RuRh4Pt4, slab model of the (100) surface, about 8 Å thick (on the ordered crystal's own axes), with Pd for the outermost Pt / PBEsol / density of states within about 0.2 eV of the Fermi level: 1.531 states/eV per atom
HfNbPd, (100) film, about 8 Å thick (on the ordered crystal's own axes), with Pt for the outermost Pd / PBEsol / density of states within about 0.2 eV of the Fermi level: 0.809 states/eV per atom
KLaGeS4 in P2_1, monoclinic / mBEEF / calculated widest gap near the Fermi level: 3.013 eV / calculated gap between filled and empty levels: 3.013 eV [observed: band gap = 3.4 eV (monoclinic)]
Rb2CrCl4 in I4/mmm / r²SCAN / formation energy: -1.9 eV/atom
ZrGe2O6 in P-31m, trigonal / r2SCAN+rVV10 / hole mass (harmonic mean over directions): 1.901 m_e
FeCo8 in C2/m, monoclinic / BEEF-vdW / density of states within about 0.4 eV of the Fermi level: 1.046 states/eV per atom / spin polarisation near the Fermi level: -67.03 % / largest spin moment on one atom: 2.577 μB
TiNbMoAl2 in P-1 / MS2 (remark: doubtful: it includes the strain energy of another functional's geometry) / formation energy: -0.3 eV/atom
Cu2GeSeTe2 in Imm2, orthorhombic / vdW-DF-C09 / density of states within about 0.2 eV of the Fermi level: 0.238 states/eV per atom
Mg2Au3Ag4 in C2/m, monoclinic, (100)-oriented surface, 8.7 Å film / LDA (remark: doubtful: it includes the strain energy of another functional's geometry) / surface energy: 1.3 J/m2
Hf2Cu2Ga in P4/mbm, tetragonal, (101)-oriented surface, 13.2 Å film / r²SCAN / mean distance to the nearest neighbour: 2.523 Å / distance between the film's outermost nuclei: 12.31 Å / shortest distance between two atoms: 2.355 Å
MoP2 (molybdenum diphosphide) in Cmc2_1, orthorhombic, (100)-oriented surface, 4.7 Å film / HSE06 / density of states within about 0.2 eV of the Fermi level: 0.422 states/eV per atom
RbNa2NiO2 in I4/mmm, (100) surface, 6.9 Å film / r²SCAN / largest spin moment on one atom: 0.869 μB